With MACE-MPA-0 (machine-learned potential), we obtain for a Se_Mg center in CaIrO3-type magnesium metasilicate (1 in every 6 substituted) a substitution energy of 7.56 eV.
With PBEsol, we obtain for cubic Mn4Al3Zn (Im-3m) (remark: doubtful: the cell and its end members may not have kept one structure) an energy of mixing from MnAl and MnZn in the Pm-3m structure of 5.343 meV/atom.
With SevenNet-l3i5 (machine-learned potential), we obtain for the orthorhombic Sr2PdNiAs4 (110) surface (Amm2) (7.8 Å thick layer) a surface energy of 0.50 J/m2.
With BEEF-vdW, we obtain for the (100) surface of Ag7Cu2 (C2/m) (4.3 Å film) a work function of 4.57 eV.
Calculations on Sb substituting for Bi (next to 3 Cl and 3 Se) in Bi2SSeCl2 (P3m1) (1 in 8) with r2SCAN+D4 (remark: doubtful: it includes the strain energy of another functional's geometry) yield a substitution energy of 0.51 eV.
With PBEsol, we obtain for the hexagonal BaPt2In (10-10) surface (P63/mmc) (12.0 Å thick layer) a work function of 3.64 eV.
With r2SCAN, we obtain for the (11-20) surface of ScPt4Al3 (R-3m) (6.4 Å film) a surface energy of 1.58 J/m2.
With r2SCAN+rVV10, we obtain for a neutral Pt_Co center in cubic Co2PtTe4 (Fd-3m) (vs. pure elements, 28 atoms/cell) a defect formation energy of -0.62 eV.
With PBEsol, we obtain for orthorhombic MnAu3Cu4 (Pmma) a density of states within about 0.4 eV of the Fermi level of 0.390 states/eV per atom, a spin polarisation near the Fermi level of -25.39 % and a largest spin moment on one atom of 3.794 μB.
With r2SCAN, we obtain for the (010) surface of Ag5Cu (Amm2) (7.0 Å film) a mean distance to the nearest neighbour of 2.688 Å, a distance between the film's outermost nuclei of 5.716 Å and a shortest distance between two atoms of 2.415 Å.
With r2SCAN, we obtain for a neutral V_Mg center in tetragonal MgRh2Si (P4/mmm) (vs. pure elements, 32 atoms/cell) a defect formation energy of 1.95 eV.
Calculations on the orthorhombic Y3C (010) surface (Immm) (7.4 Å thick layer) with PBEsol yield a density of states within about 0.2 eV of the Fermi level of 1.044 states/eV per atom.